compound, space group, system, method, remark, result
Bi4S3Te3, No. 160, +2% strain applied along the [1-100] axis, LDA, doubtful: the gap is so narrow that the bands may be inverted, electron band mass 0.17 mₑ
CoMo, No. 187, -, PBEsol, -, electronic density of states near the Fermi level (within about 0.2 eV) 1.097 states/eV per atom; avg. Fermi velocity vF 3.593 10⁵ m/s; spin polarization near EF -11.14 %; maximum spin magnetic moment on a single atom 0.450 μ_B
GaInSc2O6, No. 146, "-2.25% biaxial strain parallel to (0001), zero out-of-plane strain", PET-OMat-S (machine-learned potential), -, "strain energy per atom 17.16 meV/atom; average in-plane normal stress (+ tensile, − compressive) -10.99 GPa"
Sn3TeSe3S2, No. 146, -, PBE, doubtful: it includes the strain energy of another functional's geometry, formation enthalpy -0.30 eV atom⁻¹
AlBN2, R3, -, HSE06@PBE, -, calculated minimum direct band gap 3.450 eV
SnZnPbSe4, No. 82, -1% strain applied along the [001] axis, r2SCAN, -, cell volume per atom 31.3 Å³/atom
AlGa5N6, No. 8, (001) plane strained biaxially by +1.6%, PBEsol, -, "strain energy per atom 6.071 meV/atom; average in-plane normal stress (+ tensile, − compressive) 5.433 GPa"
GdCdO2Br, P21/m, -, PBE+U, -, maximum spin magnetic moment on a single atom 6.840 μ_B
CsLiNb2Se6, R32, -, PET-MAD-S 1.6 (machine-learned potential), without LO-TO splitting, highest optical phonon frequency at Γ 264 1/cm
Ru9Nb2Ta, No. 164, (10-10) plane strained biaxially by -1.6%, PBEsol, -, "electronic density of states near the Fermi level (within about 0.4 eV) 1.073 states/eV per atom; strain energy per atom 13.90 meV/atom; average in-plane normal stress (+ tensile, − compressive) -9.701 GPa"
Ti2GeO6, No. 21, -, PBEsol, doubtful, harmonic average of the effective mass of holes over crystal directions 2.291 mₑ
NiCo3Fe, No. 8, (001) plane strained biaxially by -2.25%, PBEsol, -, cell volume per atom 10.3 Å³/atom